Computed values

crystal; case; method; remark; ¹⁷O C_Q [MHz]
amorphous InGaZnO4 of low density (4.75 g/cm³); "O atom (bonded to 2 In and 2 Zn; 3.85 Å from the defect) at interstitial H (charge +1; as a hydroxyl; nearest metals Ga at 2.4 Å, In at 2.7 Å, Ga at 3.3 Å, Zn at 3.5 Å and Ga at 3.7 Å)"; LAK on r2SCAN geometries; "such values missed their lab check; a learned potential made the glass"; -3.56